Simulation summary

Crystal & Space group & Case & Functional & Minimum Ar-Al distance [Å] & Minimum Ar-Ti distance [Å] & Minimum Ar-N distance [Å] & Distance from Ar to the nearest ideal N lattice site (vacant) [Å] \\
\hline
AlTiN2 & I4_1/amd & Ar bound to the N vacancy, Ar next to 3 Al, 3 Ti and 10 N & r²SCAN & 2.32 & 2.33 & 2.76 & 0.04 \\